compound & theory & remark & ε(0) \\
\hline
Si0.5Ca0.32Y0.18O0.682N0.605 glass & r²SCAN & a learned potential made the glass & 11.5 \\
38.9In2O3·34.7SnO2·26.4ZrO2 glass & r²SCAN & a learned potential made the glass & 16.1 \\